Crystal; Symmetry; System; Functional; net spin moment [μB per atom]; experiment
NiFe5; Cmmm; [100] axis strained uniaxially by -0.5%; PBEsol; 1.93; -
SnVS4; P-3m1; -; LDA; 0.16; -
Co3HfP2; P6/mmm; -; PBEsol; 0.09; -
Zn8Cd3Eu; I4_1/amd; -; PBE+U; 0.00; -
Pt2Co3Mn3; P-4m2; [001] axis strained uniaxially by +1%; PBEsol; 1.78; -
Zn2Mn3Cr3C2; P-4m2; -0.75% (110) biaxial strain; PBE; 1.08; -
NiO; R-3m; -; PBEsol+U; 0.00; -
L12 Ni3Pt; -; using the MnNi3 cell parameters; rSCAN; 0.67; unstrained Ni3Pt (Cu3Au type, Pm-3m): saturation moment per atom = 0.415 μB (0 K, ordered state)
Sn2VS6; -; isolated sheet; PBEsol; 0.11; -
VWO4; Immm; -; PBEsol; 0.00; -
FeHgPd2O4; C2/m; -; LDA; 0.20; -
Mn2Se3; R-3; -; AM05; 0.00; -
Pt2Fe3; P4/mmm; (110)-layered antiferromagnetic order; PBEsol; 0.00; -
MnS; I-4m2; (001)-plane biaxial strain: +2%, cell clamped out of plane; PBE; 0.00; -
Fe3SSe2; P-6m2; [1-100] axis strained by -2.4%, remaining dimensions unchanged; PBE; 0.94; -
Co2Al6B4O17; Cm; -; PBE+U; 0.00; -